HSE06+SOC run on In0.8125Al0.1875Sb/In0.8125Ga0.1875Sb on InSb(001) (remark: a layer has next to no gap) finished: CBO (In0.8125Ga0.1875Sb − In0.8125Al0.1875Sb) = -0.246 eV, VBO (In0.8125Al0.1875Sb − In0.8125Ga0.1875Sb) = -0.097 eV, computed energy gap of In0.8125Al0.1875Sb = 0.309 eV, computed energy gap of In0.8125Ga0.1875Sb = -0.034 eV
HSE06+SOC run on GaAs0.125P0.5625Sb0.3125/AlP interface, (001) orientation, at the in-plane lattice constant of GaAs finished: CBO (AlP − GaAs0.125P0.5625Sb0.3125) = -0.686 eV, VBO (GaAs0.125P0.5625Sb0.3125 − AlP) = 1.114 eV, computed energy gap of GaAs0.125P0.5625Sb0.3125 = 1.458 eV, computed energy gap of AlP = 1.886 eV
a dielectric-dependent hybrid+SOC run on AgSbO3/La0.5Y0.5Al0.5Sc0.5O3 on La0.5Y0.5Al0.5Sc0.5O3(001) (remark: this method failed a lab check: barrier for electrons) finished: CBO (La0.5Y0.5Al0.5Sc0.5O3 − AgSbO3) = 4.863 eV
HSE06+SOC run on GaAs/Ga0.3125In0.6875P interface, (001) orientation, at the in-plane lattice constant of Al0.5Ga0.5As finished: CBO (Ga0.3125In0.6875P − GaAs) = -0.002 eV, VBO (GaAs − Ga0.3125In0.6875P) = 0.382 eV, computed energy gap of GaAs = 1.288 eV, computed energy gap of Ga0.3125In0.6875P = 1.667 eV